Simulation summary

Formula & Space group & Theory & Remark & Formation energy [eV/atom] \\
\hline
RuSn$_{8}$ & P$\bar{6}$2m, #189 & r2SCAN+rVV10 & - & 0.0 \\
Zn2GaSn & Pmma & HSE06 hybrid DFT & doubtful: it includes the strain energy of another functional's geometry & 0.1 \\
Mg$_{6}$SnSiNF & F$\bar{4}$3m, #216 & PET-MAD-S 1.6 (machine-learned potential) & - & -0.8 \\
ScCuHf$_{2}$N$_{4}$ & Cmcm, #63 & GAM & doubtful: it includes the strain energy of another functional's geometry & -0.6 \\
ordered Mg$_{0.25}$Hg$_{0.75}$Se$_{0.75}$Te$_{0.25}$ & P3m1, #156 & DFT (PBEsol) & - & -0.4 \\
Ti$_{2}$TaAl & P4/mmm, #123 & DFT (PBEsol) & - & -0.2 \\
Hf$_{2}$MnRh & P4/mmm, #123 & DFT (PBEsol) & - & -0.6 \\
Ru$_{4}$AgRh$_{3}$Co$_{6}$ & Pm, #6 & DFT (PBEsol) & - & 0.2 \\